Computed values

According to PBEsol, Heusler Co₂MnSi (Fm3̄m) ((001) in-plane biaxial strain of +2.4%, no out-of-plane cell relaxation) has a mean NN distance of 2.445 angstrom, a minimum first-shell coordination distance d_min of Si of 2.445 angstrom and a d_max from Si to its first coordination shell of 2.445 angstrom.
According to r2SCAN, a sheet of CdSnSeTe (+2% biaxial strain in its plane) has a mean NN distance of 2.787 angstrom, a thickness between the outermost atoms of 4.964 angstrom, a minimum first-shell coordination distance d_min of Te of 2.729 angstrom and a d_max from Te to its first coordination shell of 2.729 angstrom.
At the PBEsol level, rhombohedral InCsI₃ (R3̄) ((0001) in-plane biaxial strain of +1.5%, no out-of-plane cell relaxation) shows a mean NN distance of 3.239 angstrom, a minimum first-shell coordination distance d_min of Cs of 4.116 angstrom and a d_max from Cs to its first coordination shell of 4.535 angstrom.
According to PBEsol, orthorhombic Ni₇FeB₄ (Cmm2) ([001]–[010] shear strain: +4.5%) has a mean NN distance of 2.097 angstrom, a minimum first-shell coordination distance d_min of Ni of 2.086 angstrom and a d_max from Ni to its first coordination shell of 2.710 angstrom.
According to r2SCAN, cubic Nb₃Se (Pm3̄n) (at the lattice parameters of Nb₃Te) has a mean NN distance of 2.712 angstrom and an average of the 12 shortest interatomic distances from the Se site of 2.946 angstrom.
At the r2SCAN level, monoclinic Hf₂La₂O₇ (P2₁) (at the lattice parameters of La₂Ti₂O₇) shows a mean NN distance of 2.045 angstrom and an average of the 6 shortest interatomic distances from the Hf site of 2.039 angstrom.
According to PBEsol, tetragonal MgLi₂SiTe₄ (I4̄) (at the lattice parameters of Li₂MgGeTe₄) has a mean NN distance of 2.624 angstrom and an average of the 4 shortest interatomic distances from the Si site of 2.528 angstrom.
At the r2SCAN level, monoclinic GaNbHfC (Pm) (at the lattice parameters of TaNbGaC) shows a mean NN distance of 2.326 angstrom and an average of the 3 shortest interatomic distances from the Hf site of 2.221 angstrom.